LiTi2O4 in P2/m
functional: r²SCAN+U
spectral reflectance R(λ) at 450 nm: 12 %
spectral reflectance R(λ) at 550 nm: 9 %
spectral reflectance R(λ) at 633 nm: 7 %
spectral reflectance R(λ) at 650 nm: 7 %

InCa2Si2 in Cmmm, #65
functional: r²SCAN
spectral reflectance R(λ) at 450 nm: 48 %
spectral reflectance R(λ) at 550 nm: 42 %
spectral reflectance R(λ) at 633 nm: 52 %
spectral reflectance R(λ) at 650 nm: 53 %

InTi3CN in P-3m1, #164
functional: r²SCAN
spectral reflectance R(λ) at 450 nm: 51 %
spectral reflectance R(λ) at 550 nm: 51 %
spectral reflectance R(λ) at 633 nm: 53 %
spectral reflectance R(λ) at 650 nm: 52 %

AuTcPu2 in P4/mmm, #123
functional: r²SCAN
spectral reflectance R(λ) at 450 nm: 60 %
spectral reflectance R(λ) at 550 nm: 59 %
spectral reflectance R(λ) at 633 nm: 60 %
spectral reflectance R(λ) at 650 nm: 60 %